First-principles data

Task: estimate the HSE06 result for the In3AuBa(1 0 0) surface in I4mm, #107 (7.1 Å film).
Answer: calculated E_g 0.00 eV

Q: What does r2SCAN give for the GaAuMg6(1 0 0) surface in I4/mmm, #139 (7.4 Å film)?
A: The mean nearest-neighbour distance is 2.885 Å, the film thickness t from the outermost nuclear positions is 5.512 Å and the closest atom–atom distance is 2.770 Å.